Calculated properties

r²SCAN on HSE06 geometries predicts that a substitutional B dopant next to a substitutional N dopant (B_Si–N_Si) in Si-I (charge -1, spin 1/2, about C3v symmetry, nucleus: Si with 4 Si at 2.36 to 2.38 Å, 3.78 Å from the atom with the most spin, mean of 6 alike) (remark: sensitive to the k-mesh; the isotropic part lacks core polarization) has an isotropic hyperfine constant a(²⁹Si) of -11.7 MHz and an anisotropic HF interaction constant b for ²⁹Si (defined by A∥ = a + 2b) of -1.17 MHz.
PBEsol on HSE06 geometries gives a substitutional As impurity at the Si site next to a missing C atom (As_Si–v_C) in 4H-SiC (space group P6₃mc) (4H polytype, charge +2, spin 1/2, on the hexagonal site of C and the hexagonal site of Si, about C3v symmetry, nucleus: Si with 4 C at 1.88 to 1.91 Å, 6.16 Å from the atom with the most spin, mean of 3 alike) (remark: the isotropic part lacks core polarization) an isotropic hyperfine constant a(²⁹Si) of -9.34 MHz and an anisotropic HF interaction constant b for ²⁹Si (defined by A∥ = a + 2b) of -0.85 MHz.